First-principles data

1. N6 Sr1 (P2₁/m), ε_[100] = +1%, uniaxial: DFT-HSE06 theoretical lowest direct band-gap energy E_dir 5.193 eV, median optical transition energy 7.122 eV
2. Ag15P4S16Cl3 (I-43d): vdW-DF2 theoretical lowest direct band-gap energy E_dir 1.590 eV
3. O12 W1 Y6 (R3̄): DFT-r2SCAN theoretical lowest direct band-gap energy E_dir 3.514 eV
4. B2 C8 Hg1 N8 (P3̄m1), constrained to the ZnB₂C₈N₈ lattice: MVS theoretical lowest direct band-gap energy E_dir 5.251 eV
5. H7 Sr1 Ta1 (P2₁/m), at a pressure of 6 GPa: HSEsol theoretical lowest direct band-gap energy E_dir 2.158 eV
6. Ba2ZnBi2 (Ibam): DFT-r2SCAN theoretical lowest direct band-gap energy E_dir 0.639 eV
7. Cd1 O6 Sr2 U1 (Fm3̄m): DFT-HSE06 theoretical lowest direct band-gap energy E_dir 3.623 eV
8. ordered Sn₁.₅SiGe₀.₅N₄ (Cm), at a pressure of 10 GPa: evGW0@r2SCAN theoretical lowest direct band-gap energy E_dir 2.618 eV
9. Cu2 S1 Si1 Te3 Zn1 (Pc): DFT-PBEsol theoretical lowest direct band-gap energy E_dir 0.334 eV
10. K2 Se1 Sn1 Te1 (P2₁/m): LDA (VWN) theoretical lowest direct band-gap energy E_dir 1.106 eV
11. C5 Fe1 Se5 (C2/c): DFT-HSE06 theoretical lowest direct band-gap energy E_dir 2.454 eV, directionally averaged hole effective mass (harmonic mean) 1.122 mₑ
12. Sr2TiPbO6 (R3), on the lattice of Sr2ZrPbO6: DFT-HSE06 theoretical lowest direct band-gap energy E_dir 2.856 eV
13. ordered Sn₀.₈Ge₀.₂Te (I4): DFT-HSE06 theoretical lowest direct band-gap energy E_dir 0.759 eV
14. double perovskite strontium aluminum niobate, (001) in-plane biaxial strain of +1.5%: DFT-HSE06 theoretical lowest direct band-gap energy E_dir 4.502 eV, E(ε) − E(0) 5.384 meV per atom, average in-plane normal stress (+ tensile, − compressive) 4.771 GPa
15. As3 Ga4 In3 P4 (R3m), -4.5% biaxial strain parallel to (0001), zero out-of-plane strain: DFT-HSE06 theoretical lowest direct band-gap energy E_dir 1.188 eV, E(ε) − E(0) 48.14 meV per atom, average in-plane normal stress (+ tensile, − compressive) -8.609 GPa
16. O8 P2 Zn3 (P1̄), ε_[010] = -2.25%, uniaxial: rev-vdW-DF2 theoretical lowest direct band-gap energy E_dir 3.607 eV
17. Ge1 Hf1 O8 Sn2 (Cmmm): MS1 theoretical lowest direct band-gap energy E_dir 2.265 eV
18. La4 O11 Ta2 (P1̄): HSE12s theoretical lowest direct band-gap energy E_dir 4.989 eV
19. Ba2 O6 Sr1 W1 (C2/m): DFT-PBEsol theoretical lowest direct band-gap energy E_dir 3.025 eV
20. C6 Cu3 Li1 Na2 (R32): DFT-PBEsol theoretical lowest direct band-gap energy E_dir 1.597 eV
21. Ca1 S3 Sb1 (R3̄): HSE06+D3(BJ) theoretical lowest direct band-gap energy E_dir 2.636 eV
22. SrGeH6 (Fm-3m): PBEsol+D3(BJ)-ATM theoretical lowest direct band-gap energy E_dir 1.848 eV
23. C₄H₁₆B₅NO₁₁ (P1), (001) in-plane biaxial strain of -0.75%: optB86b-vdW theoretical lowest direct band-gap energy E_dir 5.438 eV
24. carbon dioxide phase I, at a pressure of 2 GPa: DD-RSH-CAM theoretical lowest direct band-gap energy E_dir 12.47 eV